Simulation summary

formula	symmetry	case	functional	remark	result
Au₆Al	R3̄, #148	-	DFT (PBEsol)	doubtful: two programs disagree under PBEsol	refractive index at a wavelength of 193 nm 1.502
In₄NAs₃	P3m1, #156	+1% uniaxial strain along [0001]	SevenNet-l3i5 (machine-learned potential)	-	strain energy 0.723 meV/atom; uniaxial stress (+ tensile, − compressive) 0.906 GPa
NpI₃ (neptunium(III) iodide)	P6₃/m, #176	-	SevenNet-0+D3(BJ) (machine-learned potential)	-	Voigt–Reuss–Hill shear modulus 14.72 GPa; Hill-averaged Young's modulus 37.13 GPa; elastic stiffness c11 33.02 GPa; elastic stiffness c12 13.46 GPa; elastic stiffness c13 24.54 GPa; elastic stiffness c33 65.64 GPa
HfNbN	P4/nmm	-	DFT (PBEsol)	-	lowest zone-centre optic mode frequency (negative when imaginary) 121.3 1/cm
Ca₂NiN₂	I4/mmm, #139	+2.4% shear strain between [001] and [110]	mBJ	-	total magnetic moment per atom 0.00 μB/atom
Sr2RhCdN	P4/mmm	+2% uniaxial strain along [001]	SevenNet-l3i5 (machine-learned potential)	-	strain energy 2.752 meV/atom; uniaxial stress (+ tensile, − compressive) 1.859 GPa
Cs₂UO₂Cl₄ (cesium uranyl tetrachloride)	C2/m, #12	+2.25% biaxial strain in the (001) plane	DD-RSH-CAM	-	computed direct gap Eg,dir 7.139 eV
Pb₆CdSTe₆	R3m, #160	+1% biaxial strain in the (0001) plane	r2SCAN meta-GGA	-	atomic volume 32.9 A^3/atom
CrN₂ (chromium dinitride)	P6̄m2, #187	-	r2SCAN meta-GGA	-	unit-cell edge length a 2.716 angstrom; c 3.690 angstrom; density ρ 5.635 g/cm³; mean nearest-neighbor separation 1.549 angstrom
epsilon-tantalum mononitride	P6̄2m, #189	+2% uniaxial strain along [1-100]	TM	doubtful: the average over energy may be far from the value at the Fermi level itself, and can even change the other way	average DOS within approximately ±0.2 eV of the Fermi level 0.098 states/eV per atom
Cs₄RbCuO₂Se	P4/mmm, #123	-	SevenNet-l3i5 (machine-learned potential)	-	elastic stiffness c44 5.12 GPa; Hill-averaged Poisson ratio 0.331; polycrystalline P-wave velocity 2.662 km s⁻¹; transverse sound velocity vt of the polycrystalline aggregate 1.337 km s⁻¹; Debye temperature derived from elastic moduli 134.7 K
Cd₂SSe	P3m1, #156	+1.12% shear strain between [11-20] and [1-100]	DFT-LDA	-	harmonic mean of the directional hole effective masses 0.215 m₀